First-principles data

EtSH adsorbed on GaAs(100)-(2×2), ending in As-S pairs (coverage 0.78 per nm², intact) was studied in r²SCAN+rVV10, where its closest bonding distance of adsorbate S to surface As equals 2.78 Å.